Formula; Case; Method; Remark; Result
clean W(110); gain peak (mostly the symmetric C-H stretch of CH2 bonded to C and S) in the infrared difference spectrum (after less before, reacting groups only, field normal to the surface, 20 cm-1 line width) of the step EtSH → SEt* + H* (EtSH dissociates at a bond to H), 1.1 nm² cell; r2SCAN+rVV10; "such values missed their lab check in r2SCAN+rVV10; the product may have lower forms"; harmonic vibrational frequency 3041 cm^-1
bare h-La2O3(0001); band of the antisymmetric Mo-O stretch of O bonded to La and Mo (2 modes per cell) at the reacting site after the step MoO2Cl2 → MoO2Cl* + Cl*, 1.2 nm² cell; r2SCAN+rVV10; "such values missed their lab check in r2SCAN+rVV10; the product may have lower forms"; ω_harm (intensity-weighted mean) 837 cm^-1
α-cristobalite SiO2(101) with a single-silanol density of 4.9 nm⁻²; "band of the Hf-O stretch of O bonded to Hf and In (mixed with the motion of the slab's own bonds; one mode per cell) at the reacting site after the step Hf-O-H* + InMe3 → Hf-O-InMe2* + CH4 (earlier: HfCl4 binds at O-H and loses Cl as HCl, then H2O replaces the grafted group's Cl with OH, releasing HCl (three times)), 1.6 nm² cell"; r2SCAN+rVV10; "such values missed their lab check in r2SCAN+rVV10; the product may have lower forms; less sure, as it couples to atoms that were held"; harmonic vibrational frequency 679 cm^-1
hydroxylated α-Al2O3(1-102), with 4.1 terminal OH and 4.1 bridging OH per nm²; band of the O-H stretch of OH bonded to Al (one mode per cell) at the reacting site after the step O-H* + HfCl4 → O-HfCl3* + HCl, 1.2 nm² cell; DFT (PBEsol); "such values missed their lab check in r2SCAN+rVV10; the product may have lower forms"; harmonic vibrational frequency 3744 cm^-1
bare Mo(110); band of the symmetric Mo-Si stretch of SiH bonded to four Mo (one mode per cell) at the reacting site after the step SiH2Cl* → SiH2* + Cl* (earlier: SiH2Cl2 dissociates at its bond to Cl), 1.1 nm² cell; r2SCAN+rVV10; "such values missed their lab check in r2SCAN+rVV10; the product may have lower forms"; "harmonic vibrational frequency 379 cm^-1; harmonic wavenumber ν̃ of the deuterated analogue (D instead of H) 371 cm^-1"
cubic Y2O3; complex formed by a substitutional Hf impurity at the Y site and a substitutional Si impurity at the Y site (Hf_Y–Si_Y), charge -1, C1 symmetry, local vibrational mode: the 2nd highest of 2 found about its light atoms, mainly a stretch of O-Si; HSE06 at r2SCAN's lattice; its lab check passed, but had no case like this; harmonic frequency 714 cm^-1
wurtzite GaN; complex formed by a substitutional B impurity at the Ga site and a substitutional P impurity at the N site (B_Ga–P_N), charge 0, Cs symmetry, local vibrational mode: the 3rd highest of 7, mostly of atoms other than the defect's B, in a phonon gap; PBEsol at r2SCAN's lattice; its lab check passed, but had no case like this; harmonic frequency 452 cm^-1
amorphous InGaZnO4 surface with 6.9 OH groups per nm²; "band of the Ga-O stretch of O bonded to Ga and Mo (mixed with the Mo-O stretch of O bonded to Ga and Mo; one mode per cell) at the reacting site after the step O-H* + MoO2Cl2 → O-MoO2Cl* + HCl, 1.2 nm² cell"; rev-vdW-DF2; "such values missed their lab check in r2SCAN+rVV10; one small patch, and a learned potential made the glass; the product may have lower forms; less sure, as it couples to atoms that were held"; harmonic vibrational frequency 475 cm^-1